First-principles data

With GW (G0W0@r²SCAN), we obtain for MgTe (magnesium telluride) (F4̄3m, #216) (fixed MnTe cell) a theoretical bandgap energy of 4.13 eV. In experiments on unstrained MgTe (zincblende, F-43m), the band gap is 3.4 eV (direct, low temperature).